DFT results

BaPd2Sb2 (space group I4/mmm, #139), (112) face
functional: r2SCAN
electron work function: 3.79 eV

Y2Zn5Si (space group P21/m, #11), (111) face
functional: r2SCAN+rVV10
surface formation energy: 1.46 J/m2

UNbC2 (space group R-3m)
functional: PBEsol
atomic volume: 12.5 Å³ per atom

Co2Ta9S6 (space group P-62m, #189), (10-10) face
functional: the study of adsorption in BEEF-vdW (on RPBE's structures)
BEEF-vdW ensemble spread of the H* binding energy: 0.11 eV

Ag2InGaTe2Se2 (space group C2, #5)
functional: HSE06+D3
calculated band gap: 1.24 eV

As2Te2S (space group P21/c, #14)
functional: r2SCAN+rVV10
atomic volume: 28.8 Å³ per atom

YSc2Si4 (space group Cmcm, #63)
functional: r2SCAN
density: 3.76 g/cm3
E_compound − E_competing phases: 77 meV/atom
cohesive energy (E_coh): 5.10 eV/atom
density of states at the Fermi energy: 0.31 per eV per atom

ZnIn2SnP4 (space group I-42m), (110) surface
functional: r2SCAN+rVV10
surface formation energy: 0.90 J/m2